Compound	Symmetry	Case	Functional	Remark	Calculated VBM–CBM gap [eV]	measured
Mo5Ge3	I4/mcm	+1.5% shear strain between [100] and [001]	HSE06	-	0.0	unstrained Mo5Ge3 (I4/mcm): band gap = 0 eV (metallic, no gap)
Rb2PbTe2	Ibam	-	ωB97X	-	5.4	-
ordered Zr0.25Ti0.75O2	Pm	+2.4% uniaxial strain along [010], other dimensions held	DD-RSH-CAM	-	5.2	-
ordered Fe2Si1.5Ge1.5	C222	+1.5% uniaxial strain along [001]	LDA	-	0.2	-
FePt2Zn	P4/mmm	+2.4% biaxial strain in the (001) plane	PBEsol+DMFT	-	0.0	-
Rb2PdHg2Cl8	C2/m	-	SCAN	-	2.2	-
Co5Ga4Al	P4/mmm	-	HSE06	-	0.0	-
Ge2ZrF8	C2/m	+1% uniaxial strain along [010]	revM06	-	7.6	-
CaO2	Fm-3m	-	HSE06	doubtful: a missing or small moment may come from starting with too little spin, or none	0.0	-
alpha-GeS	-	+5.4% shear strain between [100] and [010]	PBEsol0	-	2.3	unstrained GeS (Pnma): band gap = 1.6 eV
Sc3P2Bi	P63/mmc	-4.5% uniaxial strain along [0001]	TM	-	0.0	-
LiNbIrTl	F-43m	-	r²SCAN	-	0.9	-